First-principles data

| crystal | theory | remark | log₁₀[k∞(100 °C)/(cm³ molec⁻¹ s⁻¹)] | log₁₀[k∞(200 °C)/(cm³ molec⁻¹ s⁻¹)] | log₁₀[k∞(300 °C)/(cm³ molec⁻¹ s⁻¹)] | log₁₀[k∞(400 °C)/(cm³ molec⁻¹ s⁻¹)] |
|---|---|---|---|---|---|---|
| ligand redistribution MoO2Cl2(g) + Zn(C2H5)2(g) → MoO2(C2H5)Cl(g) + Zn(C2H5)Cl(g) | transition-state theory with Eckart tunneling on PW6B95-D3(BJ)//ωB97X-D3(BJ) | not checked against measurements | -15.6 | -15.7 | -15.7 | -15.7 |